Computed values

formula & symmetry & system & method & remark & surface energy [J/m²] & expt. \\
\hline
Al₄Ni₃ & C2/m, No. 12 & (001) surface plane, d_slab = 6.2 Å & MACE-MPA-0 (machine-learned potential) & - & 1.89 & - \\
ferrite (Fe) & - & (110) surface plane, d_slab = 16.0 Å & optB88-vdW & doubtful: it includes the strain energy of another functional's geometry & 2.81 & Fe (δ, Im-3m): mean surface energy = 2.08 J/m² (at the melting point) \\
Al₃Cu₂ & P3̄m1, No. 164 & (101̄0) surface plane, d_slab = 10.8 Å & DFT-PBE & - & 1.36 & - \\
W & Im-3m & (110) surface, 9.0 Å film & PET-MAD-S 1.6 (machine-learned potential) & - & 3.53 & W (bcc, Im-3m): mean surface energy = 2.8 J/m² \\
LaB₁₂ & Fm3̄m, No. 225 & (001) surface plane, d_slab = 11.4 Å & WC & doubtful: it includes the strain energy of another functional's geometry & 3.35 & - \\
ordered Sc₀.₅Al₀.₅N & Pna2₁, No. 33 & (010) surface plane, d_slab = 6.8 Å & DFT (r2SCAN) & - & 1.89 & - \\
ordered RuGe₀.₅Si₀.₅ & P2₁, No. 4 & (100) surface plane, d_slab = 14.3 Å & DFT (r2SCAN) & doubtful: it includes the strain energy of another functional's geometry & 1.92 & - \\
hexagonal SnPt & - & (112̄0) surface plane, d_slab = 4.1 Å & MACE-MPA-0 (machine-learned potential) & - & 0.77 & - \\
Sn₃SeTe₂ & P3̄m1, No. 164 & (101̄0) surface plane, d_slab = 7.6 Å & PET-OMAD-S (machine-learned potential) & - & 0.39 & - \\
ordered Ta₀.₅Nb₀.₅P & Imm2, No. 44 & (100) surface plane, d_slab = 9.9 Å & PET-OMat-S+D3(BJ) (machine-learned potential) & - & 3.35 & - \\
CoPtOSe & R3m, No. 160 & (112̄0) surface plane, d_slab = 6.1 Å & DFT-PBEsol & - & 0.81 & - \\
GaP & - & (110) surface plane, d_slab = 9.7 Å & PET-MAD-S 1.6 (machine-learned potential) & - & 0.89 & surface energy = 1.9 J/m² (zinc-blende, (110) face) \\
ordered Hf₀.₅Ti₀.₅Ge & Amm2, No. 38 & (010) surface plane, d_slab = 3.8 Å & PET-OMat-S (machine-learned potential) & - & 1.58 & - \\
ZnGeN2 & P21/c & (010) surface, 6.4 Å film & DFT (LDA) & doubtful: it includes the strain energy of another functional's geometry & 1.52 & - \\
lautite (CuAsS) & Pnma, No. 62 & (010) surface plane, d_slab = 7.5 Å & PET-OMAD-S (machine-learned potential) & - & 0.46 & - \\
C40 NbSi₂ & P6₄22, No. 181 & (0001) surface plane, d_slab = 8.8 Å & DFT-PBE & doubtful: it includes the strain energy of another functional's geometry & 2.21 & - \\